DFT results

Within DFT-PBEsol, As substituting for O in Li8S3O (Pm-3m) (1 in 4) (remark: doubtful: it includes the strain energy of another functional's geometry) is found to have a substitution energy of 4.19 eV. Within PET-OMAD-S (machine-learned potential), B substituting for Si (site 5 of 5) in Ge3Si5 (P1) (1 in 20) is found to have a substitution energy of 0.27 eV.